DFT results

Q: What does optB88-vdW give for rhombohedral ordered Sn0.75Si0.25O2 [R-3] ((0001) biaxial strain, ε = +1%)?
A: The volume is 10.8 Å³ per atom.

Task: estimate the PBE+D3(BJ) result for trigonal AlGaAsSb [P3m1].
Answer: volume 25.7 Å³ per atom

Task: estimate the PBEsol result for monoclinic Ga2NP [Cm] (+2% uniaxial strain parallel to [100]).
Answer: volume 15.5 Å³ per atom

Q: What does LDA give for orthorhombic TiZrBa2O6 [Pmm2] ((001) biaxial strain, ε = +1%)?
A: The volume is 13.7 Å³ per atom.

Q: What does MACE-MPA-0 (machine-learned potential) give for Au4SnSiSb4 [Amm2] (remark: doubtful: it relaxed to a cell whose proportions differ from the given one's by over 8%)?
A: The volume is 25.3 Å³ per atom.

Q: What does PET-MAD-S 1.6 (machine-learned potential) give for rhombohedral ordered Al0.8Ga0.2N [R3m] ((0001) biaxial strain, ε = -1.6%)?
A: The volume is 10.3 Å³ per atom.

Task: estimate the PET-OMAD-S (machine-learned potential) result for InBAlAs3 [Imm2].
Answer: volume 21.1 Å³ per atom

Task: estimate the PBE+U result for tetragonal RhFeLiF6 [P4_2nm].
Answer: volume 12.0 Å³ per atom